DFT results

TeSe (P4/mmm), (110) surface, 8.6 Å film | optB88-vdW (remark: doubtful) | density of states within about 0.2 eV of the Fermi level: 0.670 states/eV per atom
MoReS2Te2 (Imm2), As(Te) (next to 2 Mo and 1 Re), with 25% arsenic | SCAN | density of states within about 0.4 eV of the Fermi level: 0.282 states/eV per atom
perovskite YCrO3 (100), 8.4 Å thin film | DFT (r2SCAN) (remark: not the ground state) | electron affinity: 3.4 eV
SnZr3O4F6 (Fm-3m) | DFT (PBE) | hole mass (harmonic mean over directions): 0.814 m_e